| Crystal | System | Theory | Remark | Result |
|---|---|---|---|---|
| amorphous HfO2 with 6.7 OH per nm² | tetrakis(dimethylamido)hafnium adsorbed on a full inhibitor layer of benzoic acid (bound by PhCOOH + OH* → C7H5O2* + H2O; 5.0 per nm²), less one molecule per cell,, 1.19 nm² cell | transition-state theory on optB88-vdW//r²SCAN+rVV10 | not checked against measurements; one patch of a glass that a learned potential made; with estimated vibrations | Ea(molecular desorption, 250 °C) in the Arrhenius rate law 0.88 eV; log10 of the first-order rate constant for molecular desorption in s⁻¹ at 150 °C 8.6; log10 of the first-order rate constant for molecular desorption in s⁻¹ at 250 °C 10.6; log10 of the first-order rate constant for molecular desorption in s⁻¹ at 350 °C 12.0 |
| bare Ru(0001) slab | reaction [C4H10O3Si]* + Ru(tmm)(CO)3 → [C4H10O3Si]Ru(tmm)(CO)2* + CO (Ru(tmm)(CO)3 = tricarbonyl(trimethylenemethane)ruthenium) at a full inhibitor layer of butyltrihydroxysilane (bound by Si(nBu)(OH)3 → SiC4H11O3* + ½ H2; 5.1 per nm²), less one molecule per cell,, 1.57 nm² supercell, gas pressure 10 Pa | transition-state theory on r²SCAN+rVV10 | not checked against measurements; the reference layer relaxed to a lower form; with estimated vibrations | log10 of the first-order pre-exponential factor for reaction of the adsorbed species in s⁻¹ at 250 °C 12.5; log10 k_fwd (k_fwd in s⁻¹, adsorbed reactant) at 250 °C -6.6 |
| TiN(111) with a full monolayer of O at the next-layer N lattice sites and 1/3 ML H bonded to O | methoxo(methyl)bis(methylcyclopentadienyl)hafnium adsorbed, lateral cell area: 1.62 nm² | transition-state theory on optB88-vdW//r²SCAN+rVV10 | not checked against measurements | Ea(molecular desorption, 250 °C) in the Arrhenius rate law 1.30 eV; log10 of the first-order rate constant for molecular desorption in s⁻¹ at 150 °C 4.4; log10 of the first-order rate constant for molecular desorption in s⁻¹ at 250 °C 7.4; log10 of the first-order rate constant for molecular desorption in s⁻¹ at 350 °C 9.4; log10 of the first-order rate constant for molecular desorption in s⁻¹ at 450 °C 10.8 |
| non-crystalline SiO2 with 4.1 surface OH groups per square nanometer | reaction O-[C10H23Si]* + MoO2Cl2 → O-MoOCl2(O[C10H23Si])* at a full inhibitor layer of (dimethylamino)dimethyl(octyl)silane (bound by SiMe2(nOct)(NMe2) + H* → SiC10H23* + C2H7N; 2.8 per nm²), lateral cell area: 1.45 nm² | r²SCAN+rVV10 | not checked against measurements; one patch of a glass that a learned potential made; the slab has a lower form | reaction energy with the products still adsorbed, referenced to the separated reactants -0.24 eV |
| bare Cu(111) slab | reaction Ru(EtCp)2 → Ru(EtCp)* + EtCp* (Ru(EtCp)2 = bis(ethylcyclopentadienyl)ruthenium) at a full inhibitor layer of 1,2,4-triazole (bound by triazole → C2H2N3* + ½ H2; 5.4 per nm²), 1.48 nm² supercell, gas pressure 10 Pa | transition-state theory on r²SCAN+rVV10 | not checked against measurements; a lower path may exist; from a constrained structure, not a true saddle; the inhibitors move aside, over an unknown barrier; with estimated vibrations | log10 of the first-order pre-exponential factor for reaction of the adsorbed species in s⁻¹ at 250 °C 13.9; log10 k_fwd (k_fwd in s⁻¹, adsorbed reactant) at 250 °C -39.4 |
| amorphous Si3N4 with 4.3 NH2 and 4.3 NH per nm², carrying the product of N-H* + Ru(EtCp)(NC4H4) → N-Ru(EtCp)* + pyrrole | reaction Ru(EtCp)* + H2 → RuH(EtCp)* + H* (with that H on an atom that held the fragment), 1.16 nm² supercell, gas pressure 10 Pa | transition-state theory on ωB97M-V//r²SCAN+rVV10 | not checked against measurements; a higher saddle may lie on the way; a lower path may exist; its edge-sharing tetrahedra may be unusually reactive; one patch of a glass that a learned potential made; the precursor's own reaction is doubtful; the product can fall back, so it assumes a further step that takes 1 s; the slab has a lower form | log10 of the site-normalized net reaction rate in s⁻¹ at 150 °C, with competing channels neglected -8.3; log10 of the site-normalized net reaction rate in s⁻¹ at 250 °C, with competing channels neglected -8.8; log10 of the site-normalized net reaction rate in s⁻¹ at 350 °C, with competing channels neglected -9.1; log10 of the site-normalized net reaction rate in s⁻¹ at 450 °C, with competing channels neglected -9.4 |
| bare W(110) slab | reaction HfCp2Cl2 → Hf(C5H5)2Cl* + Cl* (HfCp2Cl2 = dichlorobis(cyclopentadienyl)hafnium) at a full inhibitor layer of butanethiol (bound by BuSH → C4H9S* + ½ H2; 6.1 per nm²), less one molecule per cell,, 1.48 nm² supercell, gas pressure 10 Pa | transition-state theory on optB88-vdW//r²SCAN+rVV10 | not checked against measurements; a product has no bond to the surface, and might desorb; from a constrained structure, not a true saddle; its electronic state is in doubt; the product can fall back, so it assumes a further step that takes 1 s; the reference layer relaxed to a lower form; with estimated vibrations | log10 of the site-normalized net reaction rate in s⁻¹ at 150 °C, with competing channels neglected -19.9; log10 of the site-normalized net reaction rate in s⁻¹ at 250 °C, with competing channels neglected -19.0; log10 of the site-normalized net reaction rate in s⁻¹ at 350 °C, with competing channels neglected -18.3 |
| 2×1 reconstruction of Si(100) with one NH2 and one H coadsorbed on each dimer and NH2 at the same end of every dimer in a row | reaction N-H* + MoO2Cl2 → N-MoOCl2(OH)*, lateral cell area: 1.18 nm² | r²SCAN+rVV10 | this method missed its lab check on barriers; a spin crossing wasn't calculated; other bonds change too; the saddle may be that of another motion | activation barrier from the adsorbed state 0.51 eV; transition-state energy referenced to the reactants at infinite separation -0.71 eV; max ΔE‡ from a minimum on the path 1.14 eV |